Formula; Symmetry; Case; Functional; Theoretical direct gap Eg,dir [eV]; expt.
potassium indium tantalum chloride (K4InTaCl12); R-3m; +3% (0001) biaxial strain; HSE06@PBE; 3.420; -
Sc2H3Br3; R32; -; HSE06; 3.206; -
titanium orthosilicate (TiSiO4); P2; +3% shear, axes [100] and [001]; B3LYP; 6.037; -
SnGeSi2O8; Immm; -; HSE06@PBE; 4.405; -
4H-silicon carbide; -; -; GW (G₀W₀@PBE); 4.273; SiC (3C, F-43m): smallest direct gap = 6.0 eV (298 K)
HfTiO4; P21; -2.25% biaxial strain in the (001) plane, other dimensions held; PBEsol; 2.618; -
La2SSe2; P-6m2; -; HSE06@PBE; 2.649; -
lead gold oxide (PbAu2O4); I4_1/a; -; HSE06@PBE; 2.174; -
Pb3SSe2; P-3m1; -; PBE; 0.453; -
Mg2ZnO3; Pmmm; at 1.5 GPa; HSE06@PBE; 4.591; -
ordered Sc0.5In0.5N; P3m1; in the unit cell of ScGaN2; PBEsol; 1.934; -
zinc selenide (ZnSe); P6_3mc; in the unit cell of ZnS; TASK; 3.721; unstrained ZnSe (wurtzite, P63mc): band gap = 2.8 eV
ordered Hf0.5Zr0.5O2; P-4m2; +0.8% (001) biaxial strain; PBEsol; 4.151; -
lead tin zirconium oxide (Pb3SnZr2O9); Cmmm; at a pressure of 12 GPa; r²SCAN+rVV10; 3.018; -
tricalcium tungstate (Ca3WO6); R-3; at a pressure of 16 GPa; PBE0@PBE; 6.119; -
tetragonal hafnium oxide; -; (001) in-plane biaxial strain of -3%, no out-of-plane cell relaxation; GW (G₀W₀@PBE); 6.418; unstrained HfO2 (phase not stated): smallest direct gap = 5.9 eV